DFT results

[HSE06] α-quartz SiO2 in P3221, As on Si's site next to a vacancy of Si: complex binding energy (As_Si⁺¹ + v_Si⁻¹ → (As_Si-v_Si)⁰, positive = bound) = 2.75 eV
[r2SCAN] HZO (HfZrO₄) in No. 7, complex of F incorporated on the O sublattice and Al incorporated on the Zr sublattice (FO–AlZr), ordered mixed crystal: complex binding energy (Al_Zr⁰ + F_O⁺¹ → (Al_Zr-F_O)⁺¹, positive = bound) = 0.19 eV, complex binding energy (Al_Zr⁻¹ + F_O⁺¹ → (Al_Zr-F_O)⁰, positive = bound) = 0.53 eV, complex binding energy (Al_Zr⁻¹ + F_O⁰ → (Al_Zr-F_O)⁻¹, positive = bound) = 0.41 eV, complex binding energy (Al_Zr⁻¹ + F_O⁻¹ → (Al_Zr-F_O)⁻², positive = bound) = 0.28 eV
[r2SCAN] monoclinic zirconia in No. 14, complex of a missing O atom and Ca incorporated on the Zr sublattice (VO–CaZr): complex binding energy (Ca_Zr⁻² + v_O⁺² → (Ca_Zr-v_O)⁰, positive = bound) = 1.45 eV, complex binding energy (Ca_Zr⁻² + v_O⁺¹ → (Ca_Zr-v_O)⁻¹, positive = bound) = 0.88 eV, complex binding energy (Ca_Zr⁻² + v_O⁰ → (Ca_Zr-v_O)⁻², positive = bound) = 0.11 eV
[r2SCAN] alpha-quartz germanium dioxide, complex of a missing Ge atom and Si incorporated on the Ge sublattice (VGe–SiGe) (remark: the host may rearrange around Si_Ge–v_Ge(-2); Si_Ge–v_Ge can rearrange into a lower defect; v_Ge can rearrange into a lower defect): complex binding energy (Si_Ge⁰ + v_Ge⁻² → (Si_Ge-v_Ge)⁻², positive = bound) = -0.13 eV
[r2SCAN] silicon (Si), complex of Ga at a substitutional site and Ga at a substitutional site (GaSi–GaSi): complex binding energy (Ga_Si⁻¹ + Ga_Si⁻¹ → (Ga_Si-Ga_Si)⁻², positive = bound) = -0.58 eV
[PBE0] α-alumina, complex of Si incorporated on the Al sublattice and C incorporated on the Al sublattice (SiAl–CAl) (remark: the host may rearrange around C_Al(-2)): complex binding energy (C_Al⁻² + Si_Al⁺¹ → (C_Al-Si_Al)⁻¹, positive = bound) = 1.69 eV
[HSE06] baddeleyite-type hafnium oxide, complex of Sr incorporated on the Hf sublattice and La incorporated on the Hf sublattice (SrHf–LaHf): complex binding energy (La_Hf⁻¹ + Sr_Hf⁻² → (La_Hf-Sr_Hf)⁻³, positive = bound) = -0.25 eV
[HSE06] gallium nitride (GaN), complex of Mg incorporated on the Ga sublattice and In incorporated on the Ga sublattice (MgGa–InGa) (remark: a level of In_Ga–Mg_Ga(0) may be missing): complex binding energy (Fermi energy at the valence band edge, positive = bound) = -0.03 eV, complex binding energy (neutral defects, positive = bound) = -0.03 eV